Simulation summary

r²SCAN+rVV10 gives a Si atom (in C6H14NSi; bonded to N, and to 3 Pt of the surface) of reacted SiH3(NiPr2) (split into C6H14NSi (on Pt) and 3 × H (on Pt)) on bare (111)-oriented platinum surface (0.94 nm⁻² coverage) (remark: other products may be lower) a bond length Si-N of 1.67 Å, a shortest bond length Si-Pt (to the surface) of 2.26 Å, a longest bond length Si-Pt (to the surface) of 2.31 Å and a height above the adsorbate-free surface's top heavy atom of 1.6 Å.